Computed values

When VCo (Pm-3m, No. 221) (uniaxial strain ∥ [111]: +1.5%) is calculated with DFT (PBEsol), the orbital magnetic moment of the most magnetic element is 0.037 μB, the E(ε) − E(0) is 2.130 meV atom⁻¹ and the stress along the uniaxial loading direction (positive for tension) is 3.875 GPa.
We ran DFT-LDA on Mn3CdGe2 (P6/mmm, No. 191) and found that its orbital magnetic moment of the most magnetic element is 0.015 μB, its VRH Poisson's ratio is 0.221, its polycrystalline P-wave velocity is 5.094 km/s, its S-wave velocity of the polycrystalline material is 3.049 km/s and its Debye temperature derived from elastic moduli is 408.7 K.
When Fe3Ge (Fm-3m, No. 225) is calculated with DFT (PBEsol), the orbital magnetic moment of the most magnetic element is 0.031 μB.
We ran DFT (PBEsol) on MnPtCu2 (P4/mmm, No. 123) (P = 5 GPa) and found that its orbital magnetic moment of the most magnetic element is 0.011 μB.